First-principles data

Calculations on HfPtSe2Te2 (P3m1) with rev-vdW-DF2 yield a calculated band gap of 0.00 eV.
Calculations on VS2H (R3m) with rVV10 yield a bulk modulus of 57 GPa.